Computed values

Formula; Symmetry; Case; Functional; Remark; Result
gallium aluminum antimonide Ga6AlSb7; P1, no. 1; neutral V_{Ga} center (site 4 of 6), 28-site supercell, all Δμ = 0 relative to the elemental phases; DFT-HSE06; doubtful: it includes the strain energy of another functional's geometry; formation enthalpy 3.02 eV
HfTaFe4; F-43m; neutral Hf vacancy, 24-atom cell; DFT-HSE06; -; "DOS near EF (about ±0.4 eV) 0.395 states/eV per atom; spin polarization near the Fermi level 22.77 %; highest spin magnetic moment among all atomic sites 2.927 μ_B"